Simulation summary

crystal	system	functional	result
Si(SiH$_{3}$)$_{3}$-F(aq)	before any attack on the bond shown by the dash	ωB97M-V/SMD//B3LYP-D4	WBI(Si–F_leaving) 0.59; net atomic charge of the silicon centre from intrinsic atomic orbitals 0.55 e; intrinsic atomic orbital (IAO) charge of the departing fluorine -0.59 e; energy of the highest occupied molecular orbital -9.659 eV; LUMO energy (may be a diffuse state) 0.557 eV
second intermediate in the aqueous cleavage of the Si-F bond of Si(OH)2F-F by acid hydrolysis with H3O⁺	3 further explicit waters, etchant at 1 mol/L, associative path; at this point: adduct	ωB97M-V/SMD//B3LYP-D4	WBI(Si–F_leaving) 0.50; net atomic charge of the silicon centre from intrinsic atomic orbitals 1.98 e; intrinsic atomic orbital (IAO) charge of the departing fluorine -0.65 e
intermediate in the aqueous cleavage of the Si-F bond of Si(OSiH3)3-F (a cluster model of fluorinated SiO2) by OH⁻	3 further explicit waters, etchant at 1 mol/L, associative path; at this point: adduct	ωB97M-V/SMD//B3LYP-D4	WBI(Si–F_leaving) 0.47; net atomic charge of the silicon centre from intrinsic atomic orbitals 1.90 e; intrinsic atomic orbital (IAO) charge of the departing fluorine -0.65 e
first transition state in the aqueous cleavage of the Si-F bond of Si(SiH3)3-F (a cluster model of silicon after a halogen's etch) by OH⁻	6 further explicit waters, etchant at 1 mol/L, associative path; at this point: Si-O forms and H transfer	ωB97M-V/SMD//B3LYP-D4	WBI(Si–F_leaving) 0.46; net atomic charge of the silicon centre from intrinsic atomic orbitals 0.55 e; intrinsic atomic orbital (IAO) charge of the departing fluorine -0.66 e; Wiberg index for the partially formed Si-O bond 0.26
the second transition state in the aqueous cleavage of the Si-F bond of Si(OH)F2-F by water	3 further explicit waters, in pure water, associative path; at this point: H transfer	ωB97M-V/SMD//B3LYP-D4	WBI(Si–F_leaving) 0.51; net atomic charge of the silicon centre from intrinsic atomic orbitals 2.02 e; intrinsic atomic orbital (IAO) charge of the departing fluorine -0.66 e
the intermediate in the aqueous cleavage of the Si-F bond of SiH(SiH3)2-F (a cluster model of silicon after a halogen's etch) by water	3 further explicit waters, in pure water, associative path; at this point: adduct	ωB97M-V/SMD//B3LYP-D4	WBI(Si–F_leaving) 0.41; net atomic charge of the silicon centre from intrinsic atomic orbitals 0.77 e; intrinsic atomic orbital (IAO) charge of the departing fluorine -0.69 e; Wiberg index of the Si–O bond just formed 0.42
second transition state in the aqueous cleavage of the Si-F bond of Si(OH)3-F by water (helped by NH3)	3 further explicit waters, etchant at 1 mol/L, associative path; at this point: H transfer	ωB97M-V/SMD//B3LYP-D4	WBI(Si–F_leaving) 0.50; net atomic charge of the silicon centre from intrinsic atomic orbitals 1.91 e; intrinsic atomic orbital (IAO) charge of the departing fluorine -0.66 e
fourth transition state in the aqueous cleavage of the Si-F bond of Si(OSiH3)3-F (a cluster model of fluorinated SiO2) by water	3 further explicit waters, in pure water, associative path; at this point: Si-F breaks and 2 H transfers	ωB97M-V/SMD//B3LYP-D4	WBI(Si–F_leaving) 0.35; net atomic charge of the silicon centre from intrinsic atomic orbitals 1.89 e; intrinsic atomic orbital (IAO) charge of the departing fluorine -0.60 e
first intermediate in the aqueous cleavage of the Si-F bond of Si(OH)F2-F by water (helped by HF)	3 further explicit waters, etchant at 1 mol/L, associative path; at this point: adduct	ωB97M-V/SMD//B3LYP-D4	WBI(Si–F_leaving) 0.60; net atomic charge of the silicon centre from intrinsic atomic orbitals 2.04 e; intrinsic atomic orbital (IAO) charge of the departing fluorine -0.60 e